According to HSE06 hybrid DFT, Ga2Al4PN5 [C2, No. 5] (remark: doubtful: it includes the strain energy of another functional's geometry) has an energy of mixing from Al2GaP3 and Al2GaN3 in the Immm structure of 243.6 meV/atom.